Simulation summary

[ωB97M-V//ωB97X-D3(BJ)] the gas-phase protolysis Pt(MeCp)(CH3)3 + HCl → Pt(MeCp)(CH3)2Cl + CH4: Eckart κ(T) for the highest transition state at T = 100 °C = 1.3, Eckart κ(T) for the highest transition state at T = 200 °C = 1.2, Eckart κ(T) for the highest transition state at T = 300 °C = 1.1, Eckart κ(T) for the highest transition state at T = 400 °C = 1.1
[ωB97M-V//ωB97X-D3(BJ)] gas-phase addition pathway from WO2Cl2 + SiH2Cl2 to WO(SiH2ClO)Cl3: Eckart κ(T) for the highest transition state at T = 100 °C = 1, Eckart κ(T) for the highest transition state at T = 200 °C = 1, Eckart κ(T) for the highest transition state at T = 300 °C = 1, Eckart κ(T) for the highest transition state at T = 400 °C = 1
[ωB97M-V//ωB97X-D3(BJ)] AlCl3 + Si2H6 → Al(SiH3)Cl2 + SiH3Cl (silylation, gas phase): Eckart κ(T) for the highest transition state at T = 100 °C = 1.1, Eckart κ(T) for the highest transition state at T = 200 °C = 1, Eckart κ(T) for the highest transition state at T = 300 °C = 1, Eckart κ(T) for the highest transition state at T = 400 °C = 1
[ωB97M-V//ωB97X-D3(BJ)] gas-phase reaction MoOCl4 + Si(OH)(CH3)(OSiH3)2 → MoO(OSi(CH3)(OSiH3)2)Cl3 + HCl, second reactant: a molecular model of a silanol beside a methyl; surface modeled: a low-k organosilicate: Eckart κ(T) for the highest transition state at T = 100 °C = 1, Eckart κ(T) for the highest transition state at T = 200 °C = 1, Eckart κ(T) for the highest transition state at T = 300 °C = 1, Eckart κ(T) for the highest transition state at T = 400 °C = 1
[ωB97M-V//ωB97X-D3(BJ)] gas-phase reaction Ru(EtCp)(dmpd) + Si(OH)(NH2)3 → Ru(OSi(NH2)3)(dmpd) + EtCpH, second reactant: a molecular model of a silanol on nitride; surface modeled: silicon nitride; EtCpH: 1-ethylcyclopentadiene, dmpd: 2,4-dimethylpentadienyl (remark: another of the model's groups binds in the highest saddle, which may lie too low): Eckart κ(T) for the highest transition state at T = 100 °C = 1, Eckart κ(T) for the highest transition state at T = 200 °C = 1, Eckart κ(T) for the highest transition state at T = 300 °C = 1, Eckart κ(T) for the highest transition state at T = 400 °C = 1
[ωB97M-V//ωB97X-D3(BJ)] gas-phase reaction Al(CH3CH(CH3)O)(CH3)2 + Si(NH2)(OSiH3)3 → Al(NHSi(OSiH3)3)(CH3CH(CH3)O)(CH3) + CH4, second reactant: a molecular model of an amino group on oxide; surface modeled: silicon oxynitride: Eckart κ(T) for the highest transition state at T = 100 °C = 1, Eckart κ(T) for the highest transition state at T = 200 °C = 1, Eckart κ(T) for the highest transition state at T = 300 °C = 1, Eckart κ(T) for the highest transition state at T = 400 °C = 1
[ωB97M-V//ωB97X-D3(BJ)] TiCl4 + SiH2Cl2 → Ti(SiHCl2)Cl3 + HCl (silylation, gas phase): Eckart κ(T) for the highest transition state at T = 100 °C = 1.2, Eckart κ(T) for the highest transition state at T = 200 °C = 1.1, Eckart κ(T) for the highest transition state at T = 300 °C = 1.1, Eckart κ(T) for the highest transition state at T = 400 °C = 1
[ωB97M-V//ωB97X-D3(BJ)] Ga(CH3)3 + SiHCl3 → Ga(SiCl3)(CH3)2 + CH4 (silylation, gas phase): Eckart κ(T) for the highest transition state at T = 100 °C = 4.2, Eckart κ(T) for the highest transition state at T = 200 °C = 2.2, Eckart κ(T) for the highest transition state at T = 300 °C = 1.7, Eckart κ(T) for the highest transition state at T = 400 °C = 1.5
[ωB97M-V//ωB97X-D3(BJ)] the gas-phase protolysis SiF4 + HCl → SiClF3 + HF: Eckart κ(T) for the highest transition state at T = 100 °C = 1.5, Eckart κ(T) for the highest transition state at T = 200 °C = 1.3, Eckart κ(T) for the highest transition state at T = 300 °C = 1.2, Eckart κ(T) for the highest transition state at T = 400 °C = 1.1
[ωB97M-V//ωB97X-D3(BJ)] the gas-phase reaction RuO4 + Si(OH)(CH3)(OSiH3)2 → RuO3(OSi(CH3)(OSiH3)2)(OH), second reactant: a molecular model of a silanol beside a methyl; surface modeled: a low-k organosilicate: Eckart κ(T) for the highest transition state at T = 100 °C = 1.8, Eckart κ(T) for the highest transition state at T = 200 °C = 1.4, Eckart κ(T) for the highest transition state at T = 300 °C = 1.3, Eckart κ(T) for the highest transition state at T = 400 °C = 1.2
[ωB97M-V//ωB97X-D3(BJ)] gas-phase reaction Hf(CH3)2Cp2 + Si(NH2)4 → Hf(CH3)(NH2)Cp2 + Si(CH3)(NH2)3, second reactant: a molecular model of an amino group; surface modeled: silicon nitride (remark: another of the model's groups binds in the highest saddle, which may lie too low): Eckart κ(T) for the highest transition state at T = 100 °C = 1, Eckart κ(T) for the highest transition state at T = 200 °C = 1, Eckart κ(T) for the highest transition state at T = 300 °C = 1, Eckart κ(T) for the highest transition state at T = 400 °C = 1
[ωB97M-V//ωB97X-D3(BJ)] the gas-phase ligand exchange MoOCl4 + Si2H6 → MoH(O)Cl3 + SiH3SiH2Cl: Eckart κ(T) for the highest transition state at T = 100 °C = 1, Eckart κ(T) for the highest transition state at T = 200 °C = 1, Eckart κ(T) for the highest transition state at T = 300 °C = 1, Eckart κ(T) for the highest transition state at T = 400 °C = 1
[ωB97M-V//ωB97X-D3(BJ)] Pt(CH2CHCH2)2 + Si2H6 → Pt(CH2CHCH2)(SiH3) + SiH3CH2CHCH2 (silylation, gas phase): Eckart κ(T) for the highest transition state at T = 100 °C = 1, Eckart κ(T) for the highest transition state at T = 200 °C = 1, Eckart κ(T) for the highest transition state at T = 300 °C = 1, Eckart κ(T) for the highest transition state at T = 400 °C = 1
[ωB97M-V//ωB97X-D3(BJ)] gas-phase reaction Ru(C2H5)Cp(CO)2 + cyclo[OSiH2OSiH2OSiH2] → Ru(OSiH2OSiH2OSiH2CH2CH3)Cp(CO)2, second reactant: a molecular model of a siloxane ring of three Si; surface modeled: silica: Eckart κ(T) for the highest transition state at T = 100 °C = 1, Eckart κ(T) for the highest transition state at T = 200 °C = 1, Eckart κ(T) for the highest transition state at T = 300 °C = 1, Eckart κ(T) for the highest transition state at T = 400 °C = 1
[ωB97M-V//ωB97X-D3(BJ)] gas-phase reaction CoCp(CO) + Si(OH)(CH3)(OSiH3)2 → CoH(OSi(CH3)(OSiH3)2)Cp(CO), second reactant: a molecular model of a silanol beside a methyl; surface modeled: a low-k organosilicate: singlet-path transmission coefficient κ (Eckart tunneling, highest TS, 100 °C) = 3, singlet-path transmission coefficient κ (Eckart tunneling, highest TS, 200 °C) = 1.9, singlet-path transmission coefficient κ (Eckart tunneling, highest TS, 300 °C) = 1.5, singlet-path transmission coefficient κ (Eckart tunneling, highest TS, 400 °C) = 1.4
[ωB97M-V//ωB97X-D3(BJ)] the gas-phase protolysis ScBr3 + HCOOH → Sc(HCOO)Br2 + HBr: Eckart κ(T) for the highest transition state at T = 100 °C = 1, Eckart κ(T) for the highest transition state at T = 200 °C = 1, Eckart κ(T) for the highest transition state at T = 300 °C = 1, Eckart κ(T) for the highest transition state at T = 400 °C = 1
[ωB97M-V//ωB97X-D3(BJ)] HfCl4 + SiH2Cl2 → Hf(SiHCl2)Cl3 + HCl (silylation, gas phase): Eckart κ(T) for the highest transition state at T = 100 °C = 1.1, Eckart κ(T) for the highest transition state at T = 200 °C = 1, Eckart κ(T) for the highest transition state at T = 300 °C = 1, Eckart κ(T) for the highest transition state at T = 400 °C = 1
[ωB97M-V//ωB97X-D3(BJ)] gas-phase conversion of SiBr4 to SiBr3OCHO via protonolysis by HCOOH with release of HBr: Eckart κ(T) for the highest transition state at T = 100 °C = 1, Eckart κ(T) for the highest transition state at T = 200 °C = 1, Eckart κ(T) for the highest transition state at T = 300 °C = 1, Eckart κ(T) for the highest transition state at T = 400 °C = 1
[ωB97M-V//ωB97X-D3(BJ)] gas-phase reaction HfI4 + Si(NH2)4 → Hf(NHSi(NH2)3)I3 + HI, second reactant: a molecular model of an amino group; surface modeled: silicon nitride (remark: another of the model's groups binds in the highest saddle, which may lie too low): Eckart κ(T) for the highest transition state at T = 100 °C = 1, Eckart κ(T) for the highest transition state at T = 200 °C = 1, Eckart κ(T) for the highest transition state at T = 300 °C = 1, Eckart κ(T) for the highest transition state at T = 400 °C = 1
[ωB97M-V//ωB97X-D3(BJ)] oxidative addition reaction Ru(CO)3 + CH3OH → RuH(CH3O)(CO)3 in the gas phase: Eckart κ(T) for the highest transition state at T = 100 °C = 1, Eckart κ(T) for the highest transition state at T = 200 °C = 1, Eckart κ(T) for the highest transition state at T = 300 °C = 1, Eckart κ(T) for the highest transition state at T = 400 °C = 1
[ωB97M-V//ωB97X-D3(BJ)] gas-phase protolysis Ru(CH3)Cp(CO)2 + CH3OH → Ru(CH3O)Cp(CO)2 + CH4: Eckart κ(T) for the highest transition state at T = 100 °C = 2.1, Eckart κ(T) for the highest transition state at T = 200 °C = 1.6, Eckart κ(T) for the highest transition state at T = 300 °C = 1.3, Eckart κ(T) for the highest transition state at T = 400 °C = 1.2
[ωB97M-V//ωB97X-D3(BJ)] Ti(CH3)Cl3 + Si2H6 → Ti(SiH3)(CH3)Cl2 + SiH3Cl (silylation, gas phase): Eckart κ(T) for the highest transition state at T = 100 °C = 1.1, Eckart κ(T) for the highest transition state at T = 200 °C = 1, Eckart κ(T) for the highest transition state at T = 300 °C = 1, Eckart κ(T) for the highest transition state at T = 400 °C = 1
[ωB97M-V//ωB97X-D3(BJ)] the gas-phase oxidative addition Ru(chd)(CO)2 + SiH2Cl2 → Ru(SiH2Cl)(chd)Cl(CO)2, chd: 1,3-cyclohexadiene: Eckart κ(T) for the highest transition state at T = 100 °C = 1, Eckart κ(T) for the highest transition state at T = 200 °C = 1, Eckart κ(T) for the highest transition state at T = 300 °C = 1, Eckart κ(T) for the highest transition state at T = 400 °C = 1
[ωB97M-V//ωB97X-D3(BJ)] gas-phase reaction MoOF4 + HOSiH2OSiH2OH → MoO(OSiH2OSiH2OH)F3 + HF, second reactant: a molecular model of a pair of neighbouring silanols; surface modeled: silica: Eckart κ(T) for the highest transition state at T = 100 °C = 0.98, Eckart κ(T) for the highest transition state at T = 200 °C = 0.97, Eckart κ(T) for the highest transition state at T = 300 °C = 0.96, Eckart κ(T) for the highest transition state at T = 400 °C = 0.96
[ωB97M-V//ωB97X-D3(BJ)] the gas-phase silylation TiBr4 + Si2H6 → Ti(SiH3)Br3 + SiH3Br: Eckart κ(T) for the highest transition state at T = 100 °C = 1, Eckart κ(T) for the highest transition state at T = 200 °C = 1, Eckart κ(T) for the highest transition state at T = 300 °C = 1, Eckart κ(T) for the highest transition state at T = 400 °C = 1
[ωB97M-V//ωB97X-D3(BJ)] gas-phase abstraction Pt(MeCp)(CH3)3 + NH2 → Pt(MeCp)(CH2)(CH3)2 + NH3: Eckart κ(T) for the highest transition state at T = 100 °C = 6.2, Eckart κ(T) for the highest transition state at T = 200 °C = 3.2, Eckart κ(T) for the highest transition state at T = 300 °C = 2.2, Eckart κ(T) for the highest transition state at T = 400 °C = 1.8
[ωB97M-V//ωB97X-D3(BJ)] gas-phase addition pathway from WOF4 + SiH4 to W(SiH3)(OH)F4: Eckart κ(T) for the highest transition state at T = 100 °C = 5.1, Eckart κ(T) for the highest transition state at T = 200 °C = 2.5, Eckart κ(T) for the highest transition state at T = 300 °C = 1.8, Eckart κ(T) for the highest transition state at T = 400 °C = 1.5
[ωB97M-V//ωB97X-D3(BJ)] insertion channel of the gas-phase SiH2 + SiCl4 reaction leading to SiH2ClSiCl3: Eckart κ(T) for the highest transition state at T = 100 °C = 1, Eckart κ(T) for the highest transition state at T = 200 °C = 1, Eckart κ(T) for the highest transition state at T = 300 °C = 1, Eckart κ(T) for the highest transition state at T = 400 °C = 1
[ωB97M-V//ωB97X-D3(BJ)] the gas-phase reaction Hf(N(CH3)2)3Cp + cyclo[OSiH2OSiH2] → Hf(OSiH2OSiH2N(CH3)2)(N(CH3)2)2Cp, second reactant: a molecular model of a siloxane ring of two Si; surface modeled: silica: Eckart κ(T) for the highest transition state at T = 100 °C = 1, Eckart κ(T) for the highest transition state at T = 200 °C = 1, Eckart κ(T) for the highest transition state at T = 300 °C = 1, Eckart κ(T) for the highest transition state at T = 400 °C = 1
[ωB97M-V//ωB97X-D3(BJ)] gas-phase reaction SiCl(CH3)3 + SiF(OSiH3)3 → SiF(CH3)3 + SiCl(OSiH3)3, second reactant: a molecular model of a fluoride; surface modeled: silica: Eckart κ(T) for the highest transition state at T = 100 °C = 1, Eckart κ(T) for the highest transition state at T = 200 °C = 1, Eckart κ(T) for the highest transition state at T = 300 °C = 1, Eckart κ(T) for the highest transition state at T = 400 °C = 1
[ωB97M-V//ωB97X-D3(BJ)] the gas-phase abstraction Ru(CH2CHCHCH2)(PhEt) + CH3 → Ru(cyclo[C(CH2CH2)CHCHCHCHCH])(CH2CHCHCH2) + CH4, PhEt: ethylbenzene: Eckart κ(T) for the highest transition state at T = 100 °C = 17, Eckart κ(T) for the highest transition state at T = 200 °C = 4.9, Eckart κ(T) for the highest transition state at T = 300 °C = 2.8, Eckart κ(T) for the highest transition state at T = 400 °C = 2.1
[ωB97M-V//ωB97X-D3(BJ)] gas-phase oxygen atom transfer (OAT) reaction of MoO3 with CO forming MoO2 and CO2: singlet-path transmission coefficient κ (Eckart tunneling, highest TS, 100 °C) = 1, singlet-path transmission coefficient κ (Eckart tunneling, highest TS, 200 °C) = 1, singlet-path transmission coefficient κ (Eckart tunneling, highest TS, 300 °C) = 1, singlet-path transmission coefficient κ (Eckart tunneling, highest TS, 400 °C) = 1